LaRh3Cu2 (P6/mmm, hexagonal) | r²SCAN+rVV10 | formation energy from the elements -0.3 eV/atom
L11 AgSbTe2 | r2SCAN | G 19 GPa | Young's modulus 52 GPa
Y2NbCo2 (Immm, orthorhombic) | r2SCAN | G 32 GPa | Young's modulus 85 GPa
Cu2MgSiTeSe3 (Pmn2_1, orthorhombic) | r2SCAN (remark: no self-trapped carrier was found) | stabilisation energy of the self-trapped hole relative to the delocalised hole 0.00 eV
(110)-oriented L21 Ni2NbAl surface | r2SCAN | r2SCAN E_ads(NH3, molecular) -1.33 eV
ScZr2Te4 (C2/m, monoclinic) | r2SCAN | formation energy from the elements -1.2 eV/atom
(123)-oriented AgCuHgSnSe4 surface (I-4, tetragonal) | r²SCAN+rVV10 | surface energy 0.5 J/m^2
Bi8HgGe7Se20 (P3m1, trigonal) | LDA | formation energy from the elements -0.3 eV/atom
(112)-oriented TiWNi6 surface (P4/mmm, tetragonal) | RPBE | hydrogen adsorption energy calculated with the RPBE functional -0.52 eV
MnSc2O4 (Fd-3m, cubic), ion: Cu, by: interstitial, directions: 1 | HSE06 (on a learned potential's structures, which DFT didn't relax again where its forces were small, with any size correction from that potential's own relaxations, and in HSE06's lattice) | HSE06 migration barrier of interstitial Cu along the lowest-energy path 0.435 eV
post-titanite CaGe2O5 | r2SCAN | self-trapped hole level depth 2.22 eV | stabilisation energy of the self-trapped hole relative to the delocalised hole 0.871 eV
calcite-type InBO3 (R-3c, rhombohedral) | r²SCAN+rVV10 | computed bandgap energy 3.6 eV [experimental value: band gap 5.3 eV (calcite type, powder)]